DFT results

1. bare W(110) surface versus an amorphous Si3N4 surface with 4.3 NH2 per nm² and 4.3 NH per nm², initial uptake of Mo(CO)6 after the inhibitor 2,2,6,6-tetramethyl-3,5-heptanedione (enol) (100 Pa; a layer with a one-molecule gap in each cell wherever it stays), partial pressure of the precursor: 10 Pa: transition-state theory on rev-vdW-DF2//r2SCAN+rVV10 (no better than guessing on published processes) (remark: this method missed its lab check on sticking probabilities; first steps on ideal surfaces, not a film's selectivity; one patch of a glass that a learned potential made; the slab has a lower form; this approach missed its lab check on selectivity; uptake on W(110) may be too high) decadic logarithm of the uptake rate ratio r(W(110))/r(Si3N4) at 150 °C 13.2, decadic logarithm of the uptake rate ratio r(W(110))/r(Si3N4) at 250 °C 11.5, decadic logarithm of the uptake rate ratio r(W(110))/r(Si3N4) at 350 °C 10.3